First-principles data

The etch step H2O2(g) → H2O (near the surface, with no covalent bond to it) + O (on the site's neighbour Si and a further Ge), with the surface's Si-Ge parted (the first reaction of H2O2 near the Si-Si back bond of (*Ge)(*GeH)(*Si)SiH) on Si<sub>0.5</sub>Ge<sub>0.5</sub>(100)-(2×1):H (one H per dimer atom) (near the site: one Si that starts bonded to Si at 2.36, Si at 2.36, Si at 2.39 and Ge at 2.41 Å, 1.22 nm² cell) was studied in rev-vdW-DF2//r2SCAN+rVV10 (remark: not checked against measurements; one random arrangement of the alloy), where its energy of adsorption before reaction (negative = favourable) equals -0.28 eV and its ΔE (separated reactants → product) equals -3.94 eV.